r²SCAN with HSE06 band edges run on Zn2WO4 [C2/c], Cl on O's site, site 8f at 0.15 0.29 0.68, in the growth that favours it most (remark: further charges may be stable) finished: formation energy with Fermi level in mid gap = 1.66 eV
r²SCAN run on beta-gallium(III) oxide [C2/m, no. 12], vacancy–H defect pair (V(Ga)–H(i)) (remark: v_Ga–H_i can rearrange into a lower defect; v_Ga can rearrange into a lower defect) finished: binding energy (positive if they attract) (v_Ga(-3) + H_i(+1) → v_Ga–H_i(-2)) = 2.30 eV